Calculated properties

crystal	space group	case	method	remark	electron affinity χ [eV]	measured
WMoAl₂N₄	P3m1, trigonal	(112̄0) face, 6.0 Å film	TASK	-	2.92	-
KBH4	P42/nmc	(100) surface, 11.6 Å film	hybrid DFT (HSE06)	-	0.90	-
InAlBP₃	Imm2, orthorhombic	(010) face, 7.4 Å film	HSEsol	-	4.73	-
CaO (calcia)	P6₃/mmc, hexagonal	(101̄0) face, 10.3 Å film	DFT (PBEsol)	-	1.36	CaO (Fm-3m): electron affinity = 0.8 eV (approximate)
Cu₂FeAlO₄	P3̄m1, trigonal	(112̄0) face, 7.0 Å film	BEEF-vdW	doubtful: the run may have ended in a false, metastable or unconverged electronic or spin state	4.79	-
SiS₂ (silicon disulfide)	-	film with its surfaces parallel to the (010) planes, about 12 Å thick, with Se for the outermost S	DFT (PBEsol)	-	3.99	-
Ca3InN3	Cmcm	(001) surface, 10.0 Å film	DFT (r2SCAN)	-	3.02	-
CsF₂	I4/mmm, tetragonal	(001) face, 14.2 Å film	vdW-DF3-opt1	-	6.82	-
AcOH	R3̄m, rhombohedral	(101̄0) face, 6.0 Å film	BEEF-vdW	-	2.58	-
CaPdBN	P4/nmm, tetragonal	(100) face, 13.1 Å film	r2SCAN+SOC	-	3.19	-
MoNCl3	P-1	sheet, 2 layers	N12	-	5.93	-
Ga₃NPAs	Imm2, orthorhombic	(100) face, 3.7 Å film	DFT (PBEsol)	-	4.27	-